{"formula": "CaNi3Sb2", "sg": "C2/m", "xc": "DFT (r2SCAN)", "incompressibility [GPa]": 103}
{"formula": "monoclinic Zn₂Sn₂Sb₃As", "sg": "C2, #5", "xc": "r2SCAN+rVV10", "incompressibility [GPa]": 53}
{"formula": "rhombohedral cadmium orthogermanate (Cd₂GeO₄)", "sg": "R3̄, #148", "xc": "DFT (r2SCAN)", "incompressibility [GPa]": 40}
{"formula": "tetragonal Ta₄ZnB", "sg": "P4/nbm, #125", "xc": "DFT (r2SCAN)", "incompressibility [GPa]": 226}
{"formula": "monoclinic Ca₃Ag₂Cl₈", "sg": "C2/m, #12", "xc": "DFT (r2SCAN)", "incompressibility [GPa]": 24}
{"formula": "monoclinic Mg₂HgSe₃", "sg": "Cc, #9", "xc": "r2SCAN+rVV10", "incompressibility [GPa]": 51}
{"formula": "rhombohedral Ag₆PdF₁₂", "sg": "R3̄, #148", "xc": "DFT (r2SCAN)", "incompressibility [GPa]": 66}
{"formula": "monoclinic Y₂Sc₃Rh₂", "sg": "C2/m, #12", "xc": "DFT (r2SCAN)", "incompressibility [GPa]": 69}
{"formula": "La2ZrN3", "sg": "P-3m1", "xc": "DFT (r2SCAN)", "incompressibility [GPa]": 166}
{"formula": "D03 Fe₃Co", "xc": "DFT (r2SCAN)", "incompressibility [GPa]": 203}
{"formula": "Ni2Si3", "sg": "P63/mmc", "xc": "DFT (r2SCAN)", "incompressibility [GPa]": 173}
{"formula": "tetragonal Cd₂GeSiP₄", "sg": "I4̄, #82", "xc": "DFT (r2SCAN)", "incompressibility [GPa]": 78}